DFT results

formula & symmetry & method & remark & formation enthalpy [eV atom⁻¹] \\
\hline
LaP3O8 & Cm & TPSS & doubtful: it includes the strain energy of another functional's geometry & -2.14 \\